Relaxed structures from a DFT study of Ti on Ga's site at the As core of the 30° Shockley partial in GaAs (F-43m)

They can include metastable forms and reference structures, such as a clean host or a free molecule. Learned potentials proposed many of the starting structures, and made any amorphous part.

The defect in the dipole's cell (As288Ga287Ti, charge -1, net moment 2 μB), relaxed in r2SCAN:
576
Lattice="21.4436 -19.6645 0.9696 20.3312 19.6645 -0.8532 0 0 16.0337" pbc="T T T"
As 12.494 9.407 -0.37
Ga 28.722 10.226 -0.279
As 17.188 6.122 -0.194
As 24.15 6.121 -0.153
Ga 19.508 6.934 -0.157
Ga 26.456 6.936 -0.204
As 19.486 9.389 -0.166
As 26.425 9.386 -0.205
Ga 14.829 10.215 -0.239
Ga 21.803 10.204 -0.157
As 14.856 12.677 -0.209
Ga 24.214 3.669 -0.101
As 21.805 12.659 -0.118
Ga 17.188 13.488 -0.132
Ga 24.116 13.477 -0.142
As 24.141 15.93 -0.063
As 17.252 15.944 -0.044
Ga 19.584 16.778 -0.014
As 12.914 -0.512 0.145
Ga 15.146 0.372 0.051
Ga 26.861 -2.857 0.232
Ga 12.997 -2.931 0.326
As 31.644 -3.583 0.392
Ga 10.727 -6.289 0.485
Ga 31.625 -6.065 0.489
As 10.751 -3.887 0.511
As 8.392 -7.008 0.607
Ga 6.105 -2.896 0.74
Ga 34.001 -2.805 0.86
As 6.121 -0.429 0.917
Ga 3.894 0.441 0.989
As 41.222 -0.423 1.105
Ga 38.934 0.412 1.164
As 4.219 2.885 1.205
As 34.163 -0.364 1.281
Ga 6.588 3.679 1.262
As 6.638 6.14 1.364
Ga 34.489 3.749 1.508
As 34.526 6.19 1.539
Ga 8.985 6.925 1.54
As 11.412 2.77 1.643
Ga 11.33 10.253 1.607
As 32.189 2.996 1.676
As 13.682 6.116 1.705
Ga 29.908 6.996 1.675
As 29.891 9.434 1.7
Ga 13.722 3.651 1.766
Ga 27.678 3.678 1.849
As 27.621 6.133 1.792
Ga 16.008 6.936 1.794
As 15.998 9.396 1.778
As 22.959 9.385 1.844
Ga 18.323 10.209 1.835
Ga 25.268 10.198 1.809
As 25.26 12.647 1.844
As 9.542 -0.642 1.891
As 18.423 2.852 1.894
As 25.381 2.855 1.906
Ga 20.735 3.666 1.911
As 20.676 6.119 1.856
Ga 22.988 6.932 1.851
As 18.339 12.666 1.875
Ga 20.659 13.485 1.897
As 23.22 -0.421 2.041
As 30.044 -0.407 1.952
Ga 25.519 0.402 2.004
As 20.709 15.941 1.983
Ga 23.026 16.774 1.968
As 16.274 -0.42 2.102
Ga 11.752 0.343 2.086
Ga 18.567 0.402 2.061
As 18.73 -16.789 2.211
Ga 21.042 -15.958 2.177
As 21.045 -3.688 2.186
Ga 16.409 -2.871 2.219
Ga 23.355 -2.872 2.187
As 21.108 -13.503 2.252
Ga 16.499 -12.669 2.314
Ga 23.429 -12.686 2.259
As 16.503 -10.22 2.337
As 23.452 -10.229 2.287
Ga 18.812 -9.406 2.291
Ga 25.777 -9.416 2.327
As 18.792 -6.955 2.274
As 25.769 -6.958 2.301
Ga 21.102 -6.139 2.255
As 14.128 -3.731 2.331
As 28.053 -3.678 2.28
Ga 30.373 -2.819 2.317
Ga 14.162 -6.173 2.366
Ga 28.094 -6.134 2.371
Ga 32.17 0.656 2.377
As 30.451 -10.26 2.472
Ga 11.876 -9.441 2.474
As 11.863 -7.003 2.505
As 32.794 -6.933 2.529
Ga 9.553 -3.017 2.461
Ga 7.232 -6.206 2.628
As 7.246 -3.768 2.691
Ga 35.136 -6.149 2.754
As 35.191 -3.691 2.843
Ga 7.488 0.396 2.815
Ga 37.547 -2.889 2.939
As 2.819 -0.425 2.994
Ga 0.541 0.42 3.046
As 37.79 -0.435 3.151
Ga 35.508 0.368 3.246
As 7.786 2.823 3.264
As 35.616 2.857 3.462
Ga 10.169 3.57 3.571
As 10.163 6.063 3.575
Ga 33.379 6.99 3.565
As 12.494 9.402 3.639
Ga 31.083 3.848 3.691
As 31.05 6.262 3.683
Ga 12.49 6.923 3.683
Ga 28.737 10.222 3.726
As 14.919 2.844 3.822
As 28.84 2.861 3.841
As 17.186 6.12 3.816
Ga 26.463 6.946 3.801
As 19.488 9.39 3.842
As 26.432 9.396 3.802
Ga 14.825 10.217 3.77
As 14.847 12.682 3.803
As 21.914 2.852 3.925
Ga 17.243 3.663 3.88
Ga 24.216 3.669 3.904
As 24.158 6.123 3.852
Ga 19.507 6.934 3.853
Ga 21.805 10.207 3.852
As 21.815 12.664 3.889
Ga 17.179 13.487 3.882
Ga 24.129 13.485 3.865
As 24.178 15.943 3.942
Ga 22.06 0.401 4.035
Ga 28.913 0.381 3.977
As 17.234 15.944 3.977
Ga 19.562 16.774 4.001
As 19.769 -0.42 4.054
As 26.628 -0.422 4.051
Ga 15.057 0.398 4.079
As 22.183 -16.783 4.175
Ga 17.578 -15.963 4.233
Ga 24.514 -15.954 4.185
As 17.583 -3.694 4.218
As 24.532 -3.693 4.214
Ga 19.881 -2.872 4.182
Ga 26.848 -2.865 4.247
As 12.74 -0.448 4.207
As 17.64 -13.505 4.301
As 24.585 -13.498 4.267
Ga 19.951 -12.684 4.264
Ga 26.92 -12.688 4.327
As 19.967 -10.228 4.292
As 26.952 -10.225 4.346
Ga 22.284 -9.412 4.287
As 22.268 -6.958 4.268
Ga 17.635 -6.145 4.281
Ga 24.588 -6.146 4.29
Ga 12.945 -2.894 4.314
As 13.051 -10.242 4.445
Ga 15.353 -9.419 4.358
Ga 29.287 -9.408 4.449
As 15.335 -6.975 4.352
As 29.3 -6.933 4.401
As 31.66 -3.582 4.396
Ga 10.679 -6.154 4.505
Ga 31.63 -6.065 4.494
As 10.646 -3.687 4.533
As 8.386 -6.998 4.615
Ga 6.167 -2.907 4.739
Ga 34.04 -2.843 4.853
As 6.384 -0.442 4.862
Ga 32.255 0.651 4.861
Ga 4.073 0.415 4.96
As 41.148 -0.425 5.14
Ga 38.863 0.415 5.209
As 4.245 2.874 5.205
As 34.378 -0.43 5.276
Ga 6.598 3.676 5.261
As 6.646 6.139 5.362
Ga 34.51 3.754 5.487
As 34.535 6.193 5.549
Ga 8.989 6.926 5.54
As 32.227 2.976 5.64
Ga 11.329 10.256 5.614
As 11.38 2.781 5.687
As 13.675 6.11 5.72
Ga 29.903 7.006 5.714
As 29.891 9.441 5.722
Ga 13.72 3.642 5.794
Ga 27.669 3.683 5.827
As 27.617 6.138 5.8
Ga 16.006 6.932 5.804
As 15.997 9.393 5.784
Ga 18.324 10.206 5.842
Ga 25.27 10.197 5.818
As 30.242 -0.35 5.946
As 18.438 2.855 5.903
As 25.374 2.855 5.915
Ga 20.747 3.669 5.919
As 20.681 6.122 5.863
Ga 22.992 6.934 5.856
As 22.96 9.386 5.851
As 25.259 12.646 5.857
As 18.343 12.663 5.879
Ga 20.663 13.485 5.901
As 16.313 -0.425 6.05
Ga 18.599 0.405 6.032
Ga 25.484 0.402 6.042
As 20.717 15.942 5.981
Ga 23.034 16.78 5.963
As 23.197 -0.424 6.066
As 18.714 -16.786 6.224
Ga 21.031 -15.955 6.189
As 21.045 -3.69 6.201
Ga 16.416 -2.876 6.21
Ga 23.353 -2.874 6.199
As 21.102 -13.5 6.262
Ga 16.506 -12.669 6.322
Ga 23.423 -12.677 6.269
As 23.451 -10.221 6.295
Ga 18.815 -9.406 6.304
Ga 25.778 -9.407 6.337
As 18.793 -6.956 6.289
As 25.777 -6.948 6.309
Ga 21.103 -6.142 6.268
As 14.127 -3.717 6.296
As 28.075 -3.657 6.282
Ga 30.401 -2.782 6.315
Ga 11.625 0.378 6.255
As 16.508 -10.222 6.354
Ga 14.167 -6.166 6.354
Ga 28.104 -6.118 6.375
As 30.451 -10.259 6.478
Ga 11.88 -9.447 6.452
As 11.871 -7.01 6.455
As 32.79 -6.931 6.539
Ga 7.231 -6.213 6.644
Ga 9.529 -3.011 6.645
As 7.228 -3.774 6.732
Ga 35.13 -6.147 6.773
As 35.175 -3.687 6.878
As 2.863 -0.418 6.936
Ga 37.526 -2.877 6.96
Ga 0.577 0.421 7.005
Ga 7.35 0.432 6.971
As 37.703 -0.417 7.208
As 9.52 -0.615 7.26
Ga 35.409 0.446 7.337
As 7.758 2.855 7.288
As 35.599 2.903 7.484
Ga 10.155 3.603 7.612
As 10.154 6.087 7.586
Ga 33.373 6.994 7.573
As 12.495 9.41 7.646
Ga 31.084 3.729 7.677
As 31.07 6.181 7.682
Ga 12.489 6.934 7.693
Ga 28.726 10.227 7.737
As 14.949 2.852 7.833
As 28.812 2.886 7.839
As 17.196 6.133 7.824
Ga 26.458 6.938 7.813
As 26.428 9.389 7.812
Ga 14.83 10.216 7.777
As 14.856 12.678 7.808
Ga 28.999 0.441 7.911
As 21.915 2.851 7.937
Ga 17.261 3.679 7.886
Ga 24.218 3.671 7.915
As 24.152 6.123 7.863
Ga 19.516 6.941 7.86
As 19.49 9.395 7.851
Ga 21.806 10.208 7.86
As 21.808 12.663 7.898
Ga 17.188 13.489 7.885
Ga 24.119 13.48 7.874
As 26.699 -0.409 8.03
As 17.252 15.944 7.973
As 24.142 15.934 7.952
Ga 19.583 16.778 8.004
As 12.977 -0.455 8.126
As 19.739 -0.418 8.069
Ga 15.222 0.412 8.053
Ga 22.034 0.399 8.054
As 22.19 -16.783 8.175
Ga 24.52 -15.955 8.183
As 17.569 -3.69 8.227
As 24.543 -3.685 8.222
Ga 19.871 -2.869 8.191
Ga 26.861 -2.857 8.249
Ga 17.579 -15.958 8.25
As 17.64 -13.502 8.314
As 24.587 -13.499 8.267
Ga 19.951 -12.682 8.277
Ga 26.922 -12.693 8.329
As 19.972 -10.227 8.303
Ga 22.288 -9.409 8.299
As 22.275 -6.955 8.278
Ga 17.625 -6.141 8.291
Ga 24.595 -6.14 8.298
Ga 12.994 -2.915 8.312
As 26.951 -10.227 8.351
Ga 15.341 -9.413 8.366
Ga 29.282 -9.4 8.45
As 15.319 -6.964 8.358
As 29.294 -6.928 8.407
As 31.643 -3.582 8.407
As 13.031 -10.222 8.457
Ga 10.735 -6.298 8.501
Ga 31.624 -6.063 8.504
As 10.761 -3.89 8.518
As 8.396 -7.005 8.624
Ga 6.108 -2.897 8.755
Ga 34 -2.805 8.877
As 6.152 -0.424 8.909
Ga 3.911 0.442 8.998
As 41.22 -0.423 9.126
Ga 38.932 0.412 9.183
As 4.218 2.888 9.22
As 34.161 -0.363 9.298
Ga 6.582 3.688 9.285
As 6.636 6.15 9.377
Ga 34.488 3.749 9.526
Ga 8.976 6.96 9.541
As 34.527 6.19 9.558
Ga 11.33 10.262 9.622
As 11.427 2.815 9.673
As 32.189 2.996 9.693
As 13.691 6.135 9.722
Ga 29.909 6.999 9.693
As 29.893 9.438 9.718
As 9.607 -0.61 9.796
Ga 13.744 3.675 9.796
As 27.622 6.136 9.809
Ga 16.018 6.947 9.813
As 16.003 9.405 9.795
Ga 25.274 10.206 9.825
As 18.438 2.859 9.915
As 25.381 2.856 9.924
Ga 20.747 3.672 9.929
Ga 27.678 3.68 9.866
As 20.683 6.125 9.873
Ga 22.994 6.938 9.868
As 22.965 9.391 9.86
Ga 18.328 10.215 9.852
As 18.342 12.671 9.891
As 25.268 12.657 9.86
Ga 20.662 13.489 9.914
As 30.042 -0.406 9.97
Ga 25.519 0.403 10.023
As 20.712 15.944 9.999
Ga 23.03 16.776 9.985
As 16.311 -0.415 10.102
As 23.22 -0.42 10.062
Ga 11.809 0.396 10.069
Ga 18.595 0.409 10.07
As 18.729 -16.788 10.229
Ga 21.041 -15.957 10.195
As 21.046 -3.686 10.206
Ga 16.414 -2.867 10.23
Ga 23.356 -2.871 10.205
As 21.107 -13.502 10.27
Ga 16.499 -12.669 10.333
Ga 23.428 -12.684 10.278
As 23.452 -10.228 10.305
Ga 18.814 -9.405 10.31
Ga 25.777 -9.414 10.346
As 18.793 -6.954 10.293
As 25.769 -6.957 10.319
Ga 21.104 -6.139 10.273
As 14.125 -3.709 10.328
As 28.052 -3.677 10.297
Ga 30.373 -2.819 10.334
As 16.505 -10.22 10.357
Ga 14.162 -6.157 10.373
Ga 28.094 -6.133 10.388
Ga 32.169 0.656 10.394
As 30.446 -10.235 10.48
Ga 11.878 -9.434 10.493
As 11.865 -6.993 10.527
As 32.795 -6.927 10.545
Ga 9.57 -2.994 10.456
Ga 7.241 -6.194 10.645
As 7.261 -3.751 10.703
Ga 35.137 -6.146 10.77
Ga 7.518 0.42 10.794
As 35.191 -3.689 10.859
Ga 37.547 -2.888 10.957
As 2.834 -0.423 11.006
Ga 0.551 0.42 11.06
As 37.788 -0.435 11.169
Ga 35.506 0.368 11.264
As 7.801 2.846 11.27
As 35.616 2.857 11.48
Ga 10.169 3.661 11.577
As 10.155 6.128 11.565
Ga 33.379 6.993 11.583
Ga 31.083 3.849 11.708
As 31.05 6.263 11.7
Ga 12.496 6.946 11.698
As 12.498 9.419 11.654
Ga 28.741 10.233 11.743
As 14.936 2.859 11.839
As 17.194 6.13 11.833
Ga 26.465 6.951 11.819
As 26.436 9.403 11.819
Ga 14.83 10.227 11.786
As 14.849 12.689 11.819
As 21.916 2.854 11.945
As 28.84 2.862 11.858
Ga 17.252 3.674 11.897
Ga 24.218 3.671 11.923
As 24.16 6.126 11.87
Ga 19.513 6.941 11.869
As 19.493 9.396 11.858
Ga 21.809 10.212 11.868
As 21.82 12.669 11.905
Ga 17.182 13.491 11.899
Ga 24.134 13.49 11.882
Ga 28.912 0.381 11.995
As 17.236 15.947 11.994
As 24.186 15.948 11.957
Ga 19.565 16.776 12.018
As 19.765 -0.417 12.079
As 26.627 -0.421 12.071
Ga 15.088 0.405 12.062
Ga 22.058 0.402 12.057
As 22.183 -16.782 12.192
Ga 24.514 -15.954 12.203
As 17.578 -3.69 12.235
As 24.532 -3.692 12.233
Ga 19.877 -2.869 12.199
As 12.795 -0.404 12.162
Ga 17.578 -15.963 12.251
As 17.641 -13.505 12.319
As 24.586 -13.498 12.284
Ga 19.951 -12.683 12.283
Ga 26.921 -12.687 12.346
As 19.968 -10.227 12.311
Ga 22.284 -9.411 12.306
As 22.268 -6.957 12.287
Ga 17.632 -6.14 12.298
Ga 24.588 -6.145 12.309
Ga 26.849 -2.865 12.266
Ga 12.956 -2.848 12.312
As 26.953 -10.224 12.364
Ga 15.351 -9.409 12.373
As 15.33 -6.964 12.364
As 29.299 -6.929 12.419
As 31.66 -3.58 12.413
As 13.05 -10.237 12.464
Ga 29.286 -9.403 12.468
Ga 10.68 -6.114 12.52
Ga 31.63 -6.063 12.512
As 8.393 -6.984 12.633
As 10.648 -3.636 12.551
Ga 6.176 -2.896 12.755
Ga 34.04 -2.843 12.87
As 6.42 -0.435 12.862
Ga 32.255 0.651 12.878
Ga 4.098 0.415 12.968
As 41.153 -0.424 13.153
Ga 38.866 0.415 13.224
As 4.249 2.874 13.218
As 34.378 -0.43 13.294
Ga 6.603 3.668 13.281
As 6.651 6.134 13.378
Ga 34.51 3.754 13.504
As 11.368 2.859 13.603
As 34.535 6.194 13.565
Ga 8.992 6.932 13.56
Ga 11.33 10.259 13.633
As 32.227 2.976 13.656
As 13.687 6.133 13.731
Ga 29.903 7.009 13.731
As 29.89 9.444 13.738
Ga 13.7 3.67 13.791
Ga 27.669 3.684 13.844
As 27.617 6.14 13.817
Ga 16.013 6.946 13.82
As 16.002 9.404 13.801
Ga 25.27 10.199 13.835
As 18.433 2.855 13.922
As 25.374 2.856 13.933
Ga 20.742 3.668 13.937
As 20.68 6.121 13.88
Ga 22.992 6.934 13.873
As 22.96 9.386 13.868
Ga 18.328 10.212 13.859
As 25.259 12.647 13.874
As 18.346 12.668 13.896
Ga 20.666 13.488 13.917
As 30.242 -0.35 13.963
As 20.721 15.944 13.998
Ga 23.039 16.782 13.979
As 16.29 -0.419 14.074
As 23.193 -0.423 14.088
Ga 18.578 0.403 14.057
Ga 25.482 0.402 14.061
As 18.716 -16.786 14.241
Ga 21.032 -15.956 14.207
As 21.041 -3.688 14.219
Ga 16.404 -2.868 14.226
Ga 23.35 -2.874 14.217
Ti 11.531 0.392 14.229
As 21.103 -13.501 14.279
Ga 16.505 -12.665 14.338
Ga 23.424 -12.678 14.287
As 23.453 -10.222 14.313
Ga 18.813 -9.403 14.32
As 18.789 -6.953 14.306
As 25.778 -6.948 14.327
Ga 21.1 -6.139 14.285
As 14.114 -3.703 14.311
As 28.076 -3.658 14.301
Ga 30.402 -2.783 14.333
As 16.506 -10.217 14.368
Ga 25.78 -9.407 14.356
Ga 14.161 -6.149 14.367
Ga 28.106 -6.119 14.396
As 30.452 -10.254 14.497
Ga 11.876 -9.434 14.467
As 11.865 -6.994 14.468
As 32.791 -6.929 14.557
Ga 7.231 -6.206 14.662
As 7.229 -3.771 14.749
Ga 9.519 -2.962 14.683
Ga 35.131 -6.145 14.791
As 35.176 -3.686 14.895
As 2.873 -0.416 14.944
Ga 37.527 -2.877 14.977
Ga 0.584 0.42 15.016
Ga 7.343 0.398 15.018
As 37.705 -0.417 15.223
As 7.754 2.834 15.302
As 9.498 -0.599 15.365
Ga 35.411 0.445 15.353
As 35.599 2.903 15.5
Ga 10.158 3.583 15.58
As 10.155 6.074 15.605
Ga 33.372 6.997 15.588
Ga 31.085 3.73 15.693
As 31.07 6.182 15.697
Ga 12.487 6.929 15.708
As 14.919 2.829 15.834
Ga 29 0.441 15.928
As 28.813 2.886 15.856
Ga 17.231 3.664 15.899
As 26.7 -0.41 16.046
As 21.91 2.85 15.955
As 19.724 -0.418 16.092
Ga 22.022 0.397 16.073
As 22.193 -16.784 16.191
Ga 24.524 -15.958 16.199
As 17.56 -3.686 16.244
As 24.543 -3.685 16.238
Ga 19.863 -2.869 16.209
Ga 17.579 -15.958 16.266
As 17.64 -13.501 16.329
As 24.59 -13.501 16.283
Ga 19.951 -12.682 16.293
Ga 26.928 -12.698 16.346
As 19.971 -10.226 16.318
Ga 22.287 -9.409 16.315
As 22.274 -6.955 16.294
Ga 17.619 -6.138 16.308
Ga 24.594 -6.14 16.315
As 26.954 -10.232 16.369
Ga 15.338 -9.409 16.38
As 15.313 -6.96 16.372
As 29.296 -6.934 16.429
As 13.029 -10.22 16.469
Ga 29.286 -9.409 16.475
